DFT results

| formula | space group | system | functional | remark | result |
|---|---|---|---|---|---|
| IrPt₂ | P6₃/mmc | - | r²SCAN | - | ratio of the second-greatest to the greatest of the three principal plasma energies 1; share of sunlight that a flat surface absorbs 20 %; transmittance of daylight through a film 10 nm thick 16 %; plasmonic quality −ε1/ε2 at 633 nm 1.12; reflectance at 633 nm 79 %; contrast of the reflectance between polarisations at 633 nm 5 points |
| ReB | P6̄m2 | - | r²SCAN | - | ratio of the second-greatest to the greatest of the three principal plasma energies 0.78; share of sunlight that a flat surface absorbs 43 %; transmittance of daylight through a film 10 nm thick 25 %; plasmonic quality −ε1/ε2 at 633 nm 0.19; reflectance at 633 nm 62 %; contrast of the reflectance between polarisations at 633 nm 14 points |
| GaAl₅ | P6₃/mmc | - | r²SCAN | - | ratio of the second-greatest to the greatest of the three principal plasma energies 0.92; share of sunlight that a flat surface absorbs 8 %; transmittance of daylight through a film 10 nm thick 8 %; plasmonic quality −ε1/ε2 at 633 nm 2.71; reflectance at 633 nm 92 %; contrast of the reflectance between polarisations at 633 nm 0 points |
| WAl₄ | Cm | - | r²SCAN | - | ratio of the second-greatest to the greatest of the three principal plasma energies 0.69; share of sunlight that a flat surface absorbs 49 %; transmittance of daylight through a film 10 nm thick 17 %; plasmonic quality −ε1/ε2 at 350 nm 0.00; reflectance at 350 nm 54 %; contrast of the reflectance between polarisations at 350 nm 1 points |
| KTe₂ | Pmma | wavelength: 633, thickness: 10 | r²SCAN | only rough, in a semimetal | ratio of the second-greatest to the greatest of the three principal plasma energies 0.90 |
| Nb₂N₃ | Pnma | - | r²SCAN | - | ratio of the second-greatest to the greatest of the three principal plasma energies 0.66; share of sunlight that a flat surface absorbs 61 %; transmittance of daylight through a film 10 nm thick 35 %; plasmonic quality −ε1/ε2 at 532 nm 0.00; reflectance at 532 nm 39 %; contrast of the reflectance between polarisations at 532 nm 6 points |
| Cu₃Zn | Pm3̄m | - | r²SCAN | - | ratio of the second-greatest to the greatest of the three principal plasma energies 1; share of sunlight that a flat surface absorbs 17 %; transmittance of daylight through a film 10 nm thick 48 %; plasmonic quality −ε1/ε2 at 633 nm 3.43; reflectance at 633 nm 87 %; contrast of the reflectance between polarisations at 633 nm 0 points |
| B20 CoSi | P2₁3 | - | r²SCAN | only rough, in a semimetal | ratio of the second-greatest to the greatest of the three principal plasma energies 1 |
| Hf₃Sn₅S₁₂ | R3̄m | - | r2SCAN+rVV10 | - | ratio of the second-greatest to the greatest of the three principal plasma energies 1; share of sunlight that a flat surface absorbs 67 %; transmittance of daylight through a film 200 nm thick 6 %; plasmonic quality −ε1/ε2 at 555 nm 0.00; reflectance at 555 nm 21 %; contrast of the reflectance between polarisations at 555 nm 17 points |
| BaCd₂Zn₄ | I4/mmm | - | r²SCAN | - | ratio of the second-greatest to the greatest of the three principal plasma energies 0.89; share of sunlight that a flat surface absorbs 30 %; transmittance of daylight through a film 10 nm thick 15 %; plasmonic quality −ε1/ε2 at 350 nm 1.40; reflectance at 350 nm 73 %; contrast of the reflectance between polarisations at 350 nm 1 points |